Computed values

hexagonal Y₃Sc₃RhSi₂ (space group P6̄2m)
functional: WC
formation energy from the elements: -0.71 eV/atom

trigonal CaMg₂As₂ (space group P3̄m1)
functional: MACE-MPA-0 (machine-learned potential)
formation energy from the elements: -0.95 eV/atom

trirutile MgBi₂O₆, +2% axial strain in the [001] direction
functional: r²SCAN
average volume per atom: 12.8 A^3/atom

orthorhombic Cu₃Au₃Ga₂ (space group Fmmm)
functional: HSE03
remark: doubtful: it relaxed to a cell whose proportions differ from the given one's by over 8%
calculated energy band gap: 0.00 eV

tetragonal MgCd₂ZnTe₄ (space group P4̄2m)
functional: PET-OMAD-S (machine-learned potential)
remark: without LO-TO splitting
highest phonon wavenumber at q = 0 (without LO–TO splitting): 252 1/cm

trigonal In₂SnSTe₂ (space group P3m1)
functional: PBEsol
min. optical phonon freq. at Γ (imag. as negative): 51.17 1/cm

tetragonal Zr₂As (space group I4/mmm)
functional: r²SCAN
crystallographic density D_x: 7.223 g/cm³
⟨d_NN⟩: 2.784 Å
unit cell dimension a: 3.944 Å
unit cell dimension c: 15.22 Å
average Zr-site bond length (first coordination sphere): 2.838 Å

monoclinic ordered Si₀.₇₅Ge₀.₂₅S (space group Cm)
functional: r2SCAN+D3(BJ)
shear modulus (VRH average): 21.69 GPa
Young's modulus (Voigt–Reuss–Hill average): 52.63 GPa
maximum zone-centre phonon frequency ω_max of the modelled cell: 584.1 1/cm
excess enthalpy over a mechanical mixture of Cmc21 SiS and Cmc21 GeS: 0.500 meV/atom
ν_H: 0.213